Calculated properties

scalar-relativistic MP2 gives a neutral He atom interacting with a neutral Ti atom in vacuum (lowest potential curve found, separated-atom asymptote set to zero) (remark: not checked against measurements) an interaction energy at a separation of 0.25 Å of 717.0 eV, an interaction energy at a separation of 0.3 Å of 485.7 eV, an interaction energy at a separation of 0.35 Å of 337.1 eV, an interaction energy at a separation of 0.4 Å of 239.4 eV, an interaction energy at a separation of 0.45 Å of 174.1 eV and an interaction energy at a separation of 0.5 Å of 129.5 eV.
scalar-relativistic Hartree-Fock gives an isolated pair of neutral Ru and In atoms (lowest electronic state found, relative to the separate atoms) (remark: not checked against measurements) an interaction energy at a separation of 1.4 Å of 48.23 eV, an interaction energy at a separation of 1.5 Å of 32.85 eV, an interaction energy at a separation of 1.6 Å of 21.83 eV, an interaction energy at a separation of 1.8 Å of 9.663 eV, an interaction energy at a separation of 2 Å of 4.123 eV and an interaction energy at a separation of 2.2 Å of 1.622 eV.
scalar-relativistic CCSD(T) gives a neutral Li atom interacting with a neutral Bi atom in vacuum (lowest potential curve found, separated-atom asymptote set to zero) (remark: not checked against measurements; lacks spin-orbit coupling, which matters here) an interaction energy at a separation of 1.3 Å of 13.54 eV, an interaction energy at a separation of 1.4 Å of 9.495 eV, an interaction energy at a separation of 1.5 Å of 6.731 eV, an interaction energy at a separation of 1.6 Å of 4.819 eV, an interaction energy at a separation of 1.8 Å of 1.976 eV and an interaction energy at a separation of 2 Å of 0.333 eV.
scalar-relativistic MP2 predicts that a neutral Mn atom interacting with a neutral Re atom in vacuum (lowest potential curve found, separated-atom asymptote set to zero) (remark: not checked against measurements; lacks spin-orbit coupling, which matters here; less sure, as one determinant describes the pair poorly) has an interaction energy at a separation of 1.6 Å of 6.379 eV, an interaction energy at a separation of 2 Å of 2.440 eV and an interaction energy at a separation of 2.2 Å of 1.324 eV.